Calculated properties

AgSbF4 (space group P4/mmm) / LDA / conduction-band effective mass 0.47 mₑ
NaBiPb2O6 (space group C2/m) / HSE06 / conduction-band effective mass 0.48 mₑ
ordered Hf0.75Zr0.25O2 (space group I-42m), -2% biaxial strain in the (001) plane / r2SCAN / conduction-band effective mass 1.09 mₑ
SiH2Br2 (space group C2/c), at 6 GPa / r²SCAN+D3(BJ) / conduction-band effective mass 0.47 mₑ
LiAgSc2Se4 (space group I-4) / TASK / conduction-band effective mass 1.40 mₑ
ZrS2 (space group P63mc), +0.5% biaxial strain in the (0001) plane / r²SCAN+rVV10 / conduction-band effective mass 0.73 mₑ
Cu3Bi3Te5Se (space group Cm) / r2SCAN / conduction-band effective mass 0.09 mₑ
La2Zr2O7 (space group P21) / r2SCAN / conduction-band effective mass 2.20 mₑ